- CH$_{3}$-saturated Si(111), one CH$_{3}$ per top Si, one impact of a neutral 25 eV Ar atom, incident along the normal, on a line that passes 1.03 Å from H 2.3 Å above the top and 1.30 Å from H 2.3 Å above the top, slab at 0 K, depths below the host's highest atom, negative above it: r2SCAN molecular dynamics (remark: one trajectory, not a mean) kinetic energy of the projectile at t = 1.2 fs 25.02 eV, kinetic energy of the projectile at t = 7.1 fs 24.81 eV, kinetic energy of the projectile at t = 13.1 fs 23.47 eV, kinetic energy of the projectile at t = 19.4 fs 19.68 eV, kinetic energy of the projectile at t = 26.2 fs 15.74 eV, kinetic energy of the projectile at t = 33.6 fs 14.33 eV
- a-SiO$_{2}$ bearing 4.1 Si–CH$_{3}$ groups per nm², one impact of a neutral 25 eV H atom, incident along the normal, aimed at a point 0.1 Å from the highest Si atom, on a line that passes 1.28 Å from H 1.7 Å above the top and 1.40 Å from C 0.8 Å above the top, slab at 0 K, depths below the host's highest atom, negative above it: r2SCAN molecular dynamics (remark: the pseudopotentials make the closest collision's repulsion too low; one trajectory, not a mean; a learned potential made the glass) kinetic energy of the projectile at t = 5.8 fs 12.40 eV, kinetic energy of the projectile at t = 6.4 fs 0.82 eV, kinetic energy of the projectile at t = 7.5 fs 17.67 eV, kinetic energy of the projectile at t = 8.5 fs 21.06 eV, kinetic energy of the projectile at t = 10.5 fs 22.07 eV, kinetic energy of the projectile at t = 11.5 fs 22.09 eV